According to DFT (PBEsol), hexagonal Ca3As2P (space group No. 189) has a DOS within ~0.4 eV of E_F of 0.114 states/eV per atom, a Hill shear modulus of 33.09 GPa, an E_VRH of 82.18 GPa, an elastic stiffness constant C11 of 96.09 GPa, an elastic stiffness constant C12 of 37.56 GPa and an elastic stiffness constant C13 of 26.92 GPa. According to SevenNet-l3i5+D3(BJ) (machine-learned potential), trigonal Mg2CdHgTe4 (space group No. 156) ((0001)-plane biaxial strain: -2%) has a strain energy E_s of 5.154 meV/atom and a mean biaxial stress (tension positive) of -1.240 GPa. At the DFT (PBEsol) level, rhombohedral SnHg2Zn2Te5 (space group No. 160) shows a ΔH_f of -0.18 eV per atom. According to SCAN+rVV10, monoclinic InSbTeSSe (space group No. 6) has a direction-averaged hole mass m_h (harmonic mean) of 0.435 m_e.